α-quartz SiO<sub>2</sub> [No. 154], As–C defect pair (As<sub>Si</sub>–C<sub>O</sub>), 0 charge state, S = 1/2, symmetry close to C1 | HSE06 | net unpaired spin on all arsenic atoms combined 0.02 electrons | net unpaired spin on all carbon atoms combined 0.72 electrons | net unpaired spin on all oxygen atoms combined 0.21 electrons | net unpaired spin on all silicon atoms combined 0.04 electrons